When BaS3 (P-42_1m) is calculated with r²SCAN and r²SCAN+rVV10, the largest linear electro-optic coefficient is 0.90 pm/V, the maximum electro-optic figure of merit n³r is 11.8 pm/V and the highest n³r normalized by the relative permittivity in the field direction is 1.07 pm/V.
We ran r²SCAN+U on GaCrGeO6 (P4_2nm) (remark: without LO-TO splitting) and found that its maximum zone-center phonon frequency (no LO-TO splitting) is 791 1/cm.